First-principles data

## KSr2ScCu2Zn2 (P-6m2)
r2SCAN+rVV10 results
crystal density: 3.52 g/cm3
decomposition energy ΔE_d (compound minus competing phases): 34 meV atom⁻¹
energy of cohesion: 2.75 eV per atom
total density of states (TDOS) at E_F: 0.85 per eV per atom

## hafnium nitride (HfN) (P6_3/mmc)
r²SCAN results
crystal density: 13.76 g/cm3
decomposition energy ΔE_d (compound minus competing phases): 32 meV atom⁻¹
energy of cohesion: 7.46 eV per atom
total density of states (TDOS) at E_F: 0.31 per eV per atom
expt.: HfN (Fm-3m): density 14 g/cm³ (theoretical density); HfN (NaCl type, Fm-3m): cohesive energy 7.99 eV per atom

## LaGeTaO6 (P312)
r²SCAN results
crystal density: 6.80 g/cm3
decomposition energy ΔE_d (compound minus competing phases): 37 meV atom⁻¹
energy of cohesion: 6.56 eV per atom

## Ni5ZnGe3 (nickel zinc germanide) (P6_3/mcm)
r²SCAN results
crystal density: 8.92 g/cm3
decomposition energy ΔE_d (compound minus competing phases): 88 meV atom⁻¹
energy of cohesion: 4.22 eV per atom
total density of states (TDOS) at E_F: 0.37 per eV per atom

## FrGeCl3 (Pm-3m)
r2SCAN+rVV10 results
crystal density: 4.58 g/cm3
decomposition energy ΔE_d (compound minus competing phases): 27 meV atom⁻¹

## Li-Sc-Al compound LiSc5Al2 (P4/mmm)
r²SCAN results
crystal density: 2.81 g/cm3
decomposition energy ΔE_d (compound minus competing phases): 94 meV atom⁻¹
energy of cohesion: 3.80 eV per atom
total density of states (TDOS) at E_F: 0.91 per eV per atom

## CaLu2O4 (calcium lutetium oxide) (Cmcm)
r²SCAN results
crystal density: 8.08 g/cm3
decomposition energy ΔE_d (compound minus competing phases): 44 meV atom⁻¹
energy of cohesion: 6.79 eV per atom
expt.: CaLu2O4 (CaFe2O4 type, Pnma): density 8.09 g/cm³ (single crystal, X-ray diffraction)

## Nb2Co3Rh3 (Im-3m)
r²SCAN results
crystal density: 10.37 g/cm3
decomposition energy ΔE_d (compound minus competing phases): 45 meV atom⁻¹
energy of cohesion: 5.70 eV per atom
total density of states (TDOS) at E_F: 0.70 per eV per atom

## Ni4V9O27 (nickel vanadium oxide) (P1)
r2SCAN+U results
crystal density: 4.26 g/cm3
decomposition energy ΔE_d (compound minus competing phases): 30 meV atom⁻¹

## ZnIn2GeN4 (Pna2_1)
r²SCAN results
crystal density: 6.57 g/cm3
decomposition energy ΔE_d (compound minus competing phases): 33 meV atom⁻¹
energy of cohesion: 3.83 eV per atom

## Nb4SiC3 (P6_3/mmc)
r²SCAN results
crystal density: 7.19 g/cm3
decomposition energy ΔE_d (compound minus competing phases): 57 meV atom⁻¹
energy of cohesion: 7.27 eV per atom
total density of states (TDOS) at E_F: 0.45 per eV per atom

## Li4MgZr3N6 (lithium magnesium zirconium nitride) (Cm)
r²SCAN results
crystal density: 4.44 g/cm3
decomposition energy ΔE_d (compound minus competing phases): 63 meV atom⁻¹
energy of cohesion: 5.18 eV per atom